AuMn₄Zr₅ (No. 123) was studied in DFT (r2SCAN), where its nearest neighbours (Zr–Mn) equals 2.92 Å and its nearest neighbours (Zr–Au) equals 3.00 Å. AuLaPd₄ (No. 65) was studied in DFT (r2SCAN), where its nearest neighbours (Pd–Pd) equals 2.68 Å, its nearest neighbours (Pd–Au) equals 2.70 Å and its nearest neighbours (La–Pd) equals 3.07 Å. F₇HITl (No. 2) was studied in DFT (r2SCAN), where its nearest neighbours (H–F) equals 1.04 Å, its nearest neighbours (I–F) equals 1.86 Å and its nearest neighbours (Tl–F) equals 2.72 Å. Within DFT (r2SCAN), AsO₆RbRu (No. 149) is found to have a nearest neighbours (As–O) of 1.85 Å, a nearest neighbours (Ru–O) of 1.90 Å and a nearest neighbours (Rb–O) of 2.93 Å.